DFT results

When the reaction Mo(CO)6 → MoC6O6(NH2)* (in which the surface's Si-N bond parts, with what it took from the surface in brackets) at a full inhibitor layer of trichloro(propyl)silane (bound by Si(nPr)Cl3 + H* → SiC3H7Cl2* + HCl; 2.6 per nm²), less one molecule per cell, on a-Si3N4 with 4.3 NH2/nm² and 4.3 NH/nm² (1.16 nm² cell, gas at 10 Pa) is calculated with transition-state theory on r2SCAN+rVV10 (remark: not checked against measurements; from a constrained structure, not a true saddle; its edge-sharing tetrahedra may be unusually reactive; one patch of a glass that a learned potential made; the slab has a lower form; with estimated vibrations), the log10 of the prefactor of the reaction from the adsorbed state in s⁻¹ (250 °C) is 12.2 and the log10 of the rate constant of the reaction from the adsorbed state in s⁻¹ (250 °C) is -7.8. We ran ωB97M-V/SMD//B3LYP-D4 on the intermediate in the aqueous cleavage of the Si-O bond of Si(OSiH3)2(CH3)-OSiH3 (a cluster model of a low-k organosilicate) by water (helped by NH3) (3 further explicit waters, etchant at 1 mol/L, associative path; at this point: adduct) and found that its Si-O Wiberg bond order (bond to the leaving group) is 0.49, its intrinsic atomic orbital charge on the central Si is 1.75 e and its intrinsic atomic orbital charge on the leaving O is -1.01 e.